Calculated properties

crystal	case	method	remark	result
the reaction PH3* → PH2* + H* on Al-terminated RuAl(100)	-	harmonic transition-state theory on RPBE//rev-vdW-DF2	further bonds break past the saddle	lg(k$_{fwd}$/s⁻¹) at 200 °C 8.1; lg(k$_{fwd}$/s⁻¹) at 300 °C 9.0; lg(k$_{fwd}$/s⁻¹) at 400 °C 9.7; log10 k$_b$ (s⁻¹ per site, unit coverages) at 300 °C 1.8; log10 of the reaction probability per gas-surface collision at 300 °C -6.5
surface reaction CCHCHCCHO_ads → CCHCHC_ads + HCO_ads over Ir(111)	-	harmonic transition-state theory on RPBE//rev-vdW-DF2	-	lg(k$_{fwd}$/s⁻¹) at 200 °C 6.2; lg(k$_{fwd}$/s⁻¹) at 300 °C 7.4; lg(k$_{fwd}$/s⁻¹) at 400 °C 8.2; log10 k$_b$ (s⁻¹ per site, unit coverages) at 300 °C 3.6
MoO(OH)Br$_2$* + H* -> MoOBr$_2$* + H$_2$O* on Mo (110)	-	harmonic transition-state theory on optB88-vdW//rev-vdW-DF2	the same calculation in rev-vdW-DF2 missed its lab check on barriers; only an estimate, as no saddle converged; further bonds break past the saddle	log10(k$_f$/s⁻¹) at 200 °C, per site at unit coverages -2.0; log10(k$_f$/s⁻¹) at 300 °C, per site at unit coverages 0.7; log10(k$_f$/s⁻¹) at 400 °C, per site at unit coverages 2.5; log10 k$_b$ (s⁻¹ per site, unit coverages) at 300 °C 12.2
surface reaction CHCO_ads → CH_ads + CO_ads over Rh(111)	-	harmonic transition-state theory on r2SCAN+rVV10//rev-vdW-DF2	the same calculation in rev-vdW-DF2 missed its lab check on barriers; the slab's lower magnetic state isn't used	lg(k$_{fwd}$/s⁻¹) at 200 °C 11.4; lg(k$_{fwd}$/s⁻¹) at 300 °C 11.8; lg(k$_{fwd}$/s⁻¹) at 400 °C 12.0; log10 k$_b$ (s⁻¹ per site, unit coverages) at 300 °C -0.2
ligand-elimination step Ru(OH)* + H* → Ru* + H$_2$O* on Ru(10$\bar{1}$5)	-	harmonic transition-state theory on RPBE//rev-vdW-DF2	the saddle is only one stage's, and another may be higher; DFT didn't follow the whole path	log10(k$_f$/s⁻¹) at 200 °C, per site at unit coverages 0.9; log10(k$_f$/s⁻¹) at 300 °C, per site at unit coverages 3.1; log10(k$_f$/s⁻¹) at 400 °C, per site at unit coverages 4.7; log10 k$_b$ (s⁻¹ per site, unit coverages) at 300 °C 8.1
reaction Al(C2H5)2(hfac)* → Al(C2H5)2* + hfac* on Al-terminated θ-CuAl2(001)	hfac: hexafluoroacetylacetonate	harmonic transition-state theory on rev-vdW-DF2	this method missed its lab check on barriers; the barrier may be too low, as DFT didn't follow the whole path; DFT didn't follow the whole path	lg(k$_{fwd}$/s⁻¹) at 200 °C 1.7; lg(k$_{fwd}$/s⁻¹) at 300 °C 3.8; lg(k$_{fwd}$/s⁻¹) at 400 °C 5.4; log10 of the reaction probability per gas-surface collision at 300 °C 0.0
CH$_2$CH* → C$_2$H$_2$* + H* on the Si-terminated C54-TiSi$_2$(111) surface	-	harmonic transition-state theory on optB88-vdW//rev-vdW-DF2	the same calculation in rev-vdW-DF2 missed its lab check on barriers	lg(k$_{fwd}$/s⁻¹) at 200 °C 6.9; lg(k$_{fwd}$/s⁻¹) at 300 °C 8.0; lg(k$_{fwd}$/s⁻¹) at 400 °C 8.7; log10 k$_b$ (s⁻¹ per site, unit coverages) at 300 °C 7.0
the reaction WHCl4* → WCl4* + H* on W(110)	-	harmonic transition-state theory on RPBE//rev-vdW-DF2	-	lg(k$_{fwd}$/s⁻¹) at 200 °C 8.2; lg(k$_{fwd}$/s⁻¹) at 300 °C 9.2; lg(k$_{fwd}$/s⁻¹) at 400 °C 9.8; log10 k$_b$ (s⁻¹ per site, unit coverages) at 300 °C 8.5
the reaction Ti(N(CH3)2)2(HCl)(NH)Cl* → Ti(N(CH3)2)2(NH)Cl* + HCl* on N/Ti-terminated TiN(100)	-	harmonic transition-state theory on rev-vdW-DF2	this method missed its lab check on barriers; freeing the products takes more than this barrier; only an estimate, as no saddle converged; a reactant or product has no intact minimum	lg(k$_{fwd}$/s⁻¹) at 200 °C 10.7; lg(k$_{fwd}$/s⁻¹) at 300 °C 11.1; lg(k$_{fwd}$/s⁻¹) at 400 °C 11.3
H atom transfer from adsorbed SiHCH3 to the Si-terminated (112) surface of tetragonal MoSi2, leaving SiCH3*	-	harmonic transition-state theory on r2SCAN+rVV10//rev-vdW-DF2	the same calculation in rev-vdW-DF2 missed its lab check on barriers	lg(k$_{fwd}$/s⁻¹) at 200 °C 6.2; lg(k$_{fwd}$/s⁻¹) at 300 °C 7.4; lg(k$_{fwd}$/s⁻¹) at 400 °C 8.2
surface dissociation step CH$_3$CH(CH$_3$)NCHCHNC(CH$_2$)CH$_3$* + * → CH$_3$CH(CH$_3$)NCHCHNC(CH)CH$_3$* + H* on Al/Ni-terminated NiAl(110)	-	harmonic transition-state theory on optB88-vdW//rev-vdW-DF2	the same calculation in rev-vdW-DF2 missed its lab check on barriers	lg(k$_{fwd}$/s⁻¹) at 200 °C 8.1; lg(k$_{fwd}$/s⁻¹) at 300 °C 9.0; lg(k$_{fwd}$/s⁻¹) at 400 °C 9.6; log10 k$_b$ (s⁻¹ per site, unit coverages) at 300 °C 8.2; log10 of the reaction probability per gas-surface collision at 300 °C 0.0
cyclo[CH$_2$CH$_2$CH$_2$CH$_2$CH]* → cyclo[CH$_2$CH$_2$CH$_2$CHCH]* + H* on Al/Co-terminated CoAl(110)	-	harmonic transition-state theory on optB88-vdW//rev-vdW-DF2	the same calculation in rev-vdW-DF2 missed its lab check on barriers	lg(k$_{fwd}$/s⁻¹) at 200 °C 13.0; lg(k$_{fwd}$/s⁻¹) at 300 °C 13.0; lg(k$_{fwd}$/s⁻¹) at 400 °C 13.1; log10 k$_b$ (s⁻¹ per site, unit coverages) at 300 °C 4.7
CH$_3$CH(CH$_3$)NCH_ads → CH$_3$C(CH$_3$)NCH_ads + H_ads on silicon-terminated CoSi$_2$(111)	-	harmonic transition-state theory on RPBE//rev-vdW-DF2	-	lg(k$_{fwd}$/s⁻¹) at 200 °C 0.8; lg(k$_{fwd}$/s⁻¹) at 300 °C 2.9; lg(k$_{fwd}$/s⁻¹) at 400 °C 4.3; log10 k$_b$ (s⁻¹ per site, unit coverages) at 300 °C 4.3
surface step MoI$_4$* + H* ⟶ MoI$_3$* + HI* on Mo$_5$Si$_3$(110) terminated by Si	-	harmonic transition-state theory on optB88-vdW//rev-vdW-DF2	the same calculation in rev-vdW-DF2 missed its lab check on barriers; only an estimate, as no saddle converged	log10(k$_f$/s⁻¹) at 200 °C, per site at unit coverages -3.0; log10(k$_f$/s⁻¹) at 300 °C, per site at unit coverages -0.3; log10(k$_f$/s⁻¹) at 400 °C, per site at unit coverages 1.7; log10 k$_b$ (s⁻¹ per site, unit coverages) at 300 °C -2.0
SiBr$_3$CH$_3$(ads) → SiBr$_3$(ads) + CH$_3$(ads) on NbSi$_2$(10$\bar{1}$2) with Si termination	-	harmonic transition-state theory on RPBE//rev-vdW-DF2	only an estimate, as no saddle converged; further bonds break past the saddle; the reactant is unbound in this method, so this means little	lg(k$_{fwd}$/s⁻¹) at 200 °C -6.2; lg(k$_{fwd}$/s⁻¹) at 300 °C -2.8; lg(k$_{fwd}$/s⁻¹) at 400 °C -0.5
dissociation step *CHCHCHCHC → *CHCHCH + *CHC on the (110) facet of IrAl terminated by both Al and Ir	-	harmonic transition-state theory on RPBE//rev-vdW-DF2	-	lg(k$_{fwd}$/s⁻¹) at 200 °C 5.3; lg(k$_{fwd}$/s⁻¹) at 300 °C 6.8; lg(k$_{fwd}$/s⁻¹) at 400 °C 7.9; log10 k$_b$ (s⁻¹ per site, unit coverages) at 300 °C 3.2
the reaction CH3N(C)CH2CN(CH2)CH3* + O* → CH3N(C)CH2CN(CH)CH3* + OH* on Ni(111)	-	harmonic transition-state theory on optB88-vdW//rev-vdW-DF2	the same calculation in rev-vdW-DF2 missed its lab check on barriers	log10(k$_f$/s⁻¹) at 200 °C, per site at unit coverages 0.6; log10(k$_f$/s⁻¹) at 300 °C, per site at unit coverages 2.9; log10(k$_f$/s⁻¹) at 400 °C, per site at unit coverages 4.5; log10 k$_b$ (s⁻¹ per site, unit coverages) at 300 °C 3.5